With PBEsol on r2SCAN+rVV10 geometries, we obtain for CaTiO3 (perovskite, 8 f.u. cell, 1 Na in place of Ca, 1 F in place of O) (lowest-energy configuration found, zero stress, space group Pm, pseudocubic axes with a ≤ b ≤ c) (remark: not checked against measurements) a mean Born dynamical charge of calcium in the a direction of 2.41 e, a site-averaged b-axis Born effective charge of calcium of 2.43 e, a mean calcium Born dynamical charge along c of 2.47 e, a mean Born dynamical charge of sodium in the a direction of 1.14 e, a site-averaged b-axis Born effective charge of sodium of 1.16 e and a mean sodium Born dynamical charge along c of 1.02 e.
With PBEsol on r2SCAN+rVV10 geometries, we obtain for perovskite CaTiO3 with 3 Nd for Ca and 3 Al for Ti in 8 formula units (one quasi-random cell, stress-free, space group P1, pseudocubic axes a ≤ b ≤ c) (remark: not checked against measurements) a mean Born dynamical charge of calcium in the a direction of 2.52 e, a site-averaged b-axis Born effective charge of calcium of 2.51 e, a mean calcium Born dynamical charge along c of 2.70 e, a mean Born dynamical charge of neodymium in the a direction of 3.97 e, a site-averaged b-axis Born effective charge of neodymium of 4.21 e and a mean neodymium Born dynamical charge along c of 3.90 e.